DFT results

[HSE06] InPO4 (indium(III) phosphate) in I41/amd, tetragonal, substitutional germanium impurity at the indium site, 1 out of 6: calculated gap between filled and empty levels = 1.086 eV, net spin moment of the cell = 1 μB, largest spin moment on one atom = 0.282 μB